DFT results

CsVTeO6 (Ima2), (001) surface
functional: r2SCAN
γ_surf: 0.60 J m⁻²

RhScTe (P63mc, #186), (0001) surface
functional: r2SCAN
remark: perhaps lowered by a distortion
γ_surf: 0.79 J m⁻²

tetragonal GeS2 (I-42d, #122), (1 0 0) surface
functional: r2SCAN+rVV10
γ_surf: 0.69 J m⁻²

Al2Th (I41/amd, #141), (1 1 2) surface
functional: r2SCAN
γ_surf: 1.33 J m⁻²

BiSe (Cmcm, #63), (1 1 0) surface
functional: r2SCAN+D4
γ_surf: 0.24 J m⁻²

Nb2Ru3Ge2 (R3m), (0001) surface
functional: r2SCAN
remark: may be polar
γ_surf: 1.81 J m⁻²

Ti20La3N30 (P2/m, #10), (1 0 -1) surface
functional: r2SCAN
γ_surf: 1.03 J m⁻²

KXe34F (P-6m2, #187), (10-12) surface
functional: r2SCAN+rVV10
remark: perhaps lowered by a distortion
γ_surf: 0.07 J m⁻²

InMg2AgS4 (I-42m, #121), (2 1 1) surface
functional: r2SCAN+rVV10
γ_surf: 0.81 J m⁻²

IrPd6Au2Zn9 (Cmmm), (110) surface
functional: r2SCAN
γ_surf: 1.40 J m⁻²

ZrO2 (R-3, #148), (3-1-21) surface
functional: r2SCAN
γ_surf: 0.96 J m⁻²
measured: ZrO2 (amorphous): mean surface energy = 0.7 J/m² (surface enthalpy, derived from calorimetric data)

Pb2Ag3Ge3P6 (I-43m, #217), (1 1 0) surface
functional: r2SCAN
remark: may be polar
γ_surf: 0.77 J m⁻²

V3Ru (Fm-3m), (211) surface
functional: r2SCAN
γ_surf: 3.23 J m⁻²

kappa-AlCo3C (Pm-3m, #221), (3 1 0) surface
functional: r2SCAN
γ_surf: 2.31 J m⁻²

MgNa2GeO4 (Pc, #7), (0 1 0) surface
functional: r2SCAN
γ_surf: 0.84 J m⁻²

Nb4C3Sb2 (R-3m, #166), (0001) surface
functional: r2SCAN+rVV10
γ_surf: 0.19 J m⁻²

Sr4Li4Sb3As (Pm, #6), (1 0 -1) surface
functional: r2SCAN+rVV10
γ_surf: 0.82 J m⁻²

AlAgCu (P4/nmm, #129), (2 1 0) surface
functional: r2SCAN
γ_surf: 1.22 J m⁻²

Ga4Re12W13 (I-43m, #217), (1 0 0) surface
functional: r2SCAN
γ_surf: 2.47 J m⁻²

ordered Ge0.125Si0.875 (P-43m, #215), (1 0 0) surface
functional: r2SCAN
γ_surf: 1.57 J m⁻²

Ti5CuAl4 (P4/m), (120) surface
functional: r2SCAN
γ_surf: 1.86 J m⁻²

MnAg7O12 (F-43m, #216), (1 0 0) surface, no spin
functional: r2SCAN
γ_surf: 0.71 J m⁻²

TiAl2O5 (Cc, #9), (1 0 0) surface
functional: r2SCAN
γ_surf: 1.62 J m⁻²

AlBeZnLiS4 (Pc, #7), (0 0 1) surface
functional: r2SCAN
γ_surf: 0.58 J m⁻²